First-principles data

[WC] CuAu-ordered InCuS₂, Ag_Cu, 25% Ag doping: calculated HOMO-LUMO energy gap ΔEHL = 0.000 eV